First-principles data

When a sheet of GeBiInS4 is calculated with GGA-PBEsol (remark: doubtful), the electron affinity is 6.01 eV.